Computed values

Task: estimate the HSEsol result for RuCo2IrRh2Al6 (Pmm2, orthorhombic) (ordered, space group Pmm2, 50% unlike pairs) (remark: doubtful: it includes the strain energy of another functional's geometry).
Answer: energy relative to the Pmm2 order with 33% unlike pairs -3.808 meV/atom